Computed values

amorphous ternary oxide containing indium and zinc in a mole ratio of 5 to 1, O atom (bonded to 4 In; 3.95 Å from the defect) at an O vacancy (charge 0; the missing O was bonded to 3 In; nearest metals In at 1.7 Å, In at 1.8 Å, In at 2.1 Å, In at 3.5 Å and In at 3.8 Å) | r2SCAN meta-GGA (remark: not checked against measurements; a learned potential made the glass; it may ionize in a larger cell; with the core hole its sign may differ) | initial-state O 1s core-level binding energy shift relative to the O average in the defect-free film -0.03 eV | ΔEB(O 1s, initial state) with respect to the same site in the defect-free cell -0.19 eV
a-InGaZnO (In:Ga:Zn = 3:1:1), O atom (bonded to 1 In, 1 Ga and 1 Zn; 3.17 Å from the defect) at an O vacancy holding two H (charge 0; as two H on metals; the missing O was bonded to 2 In and 1 Ga; nearest metals In at 1.8 Å, Ga at 2.0 Å, In at 2.9 Å, Zn at 3.1 Å and In at 3.3 Å) | r2SCAN meta-GGA (remark: not checked against measurements; a learned potential made the glass; includes a lasting rearrangement of the glass; with the core hole its sign may differ) | initial-state O 1s core-level binding energy shift relative to the O average in the defect-free film -0.08 eV | ΔEB(O 1s, initial state) with respect to the same site in the defect-free cell -0.24 eV
a-InGaZnO (In:Ga:Zn = 10:1:1), O atom (bonded to 3 In and 1 Ga; 3.68 Å from the defect) at interstitial H (charge -1; as a hydroxyl; nearest metals In at 2.5 Å, In at 2.7 Å, In at 2.8 Å, Ga at 2.8 Å and Ga at 2.9 Å) | r2SCAN meta-GGA (remark: not checked against measurements; a learned potential made the glass; it may ionize in a larger cell; metals trap two of the electrons, and in HSE06 such forms are almost never as stable as charge +1; without the cell's charged background, about 0.2 eV higher per unit of positive charge; with the core hole its sign may differ) | initial-state O 1s core-level binding energy shift relative to the O average in the defect-free film 0.02 eV | ΔEB(O 1s, initial state) with respect to the same site in the defect-free cell -0.28 eV
a-InGaZnO (In:Ga:Zn = 1:3:2), O atom (bonded to 2 Ga and 1 Zn; 1.96 Å from the defect) at interstitial H (charge -1; as a hydroxyl; nearest metals Zn at 2.6 Å, Zn at 2.7 Å, Ga at 2.7 Å, In at 2.8 Å and Ga at 2.9 Å) | r2SCAN meta-GGA (remark: not checked against measurements; a learned potential made the glass; metals trap two of the electrons, and in HSE06 such forms are almost never as stable as charge +1; without the cell's charged background, about 0.2 eV higher per unit of positive charge; with the core hole its sign may differ) | initial-state O 1s core-level binding energy shift relative to the O average in the defect-free film 0.21 eV | ΔEB(O 1s, initial state) with respect to the same site in the defect-free cell 0.14 eV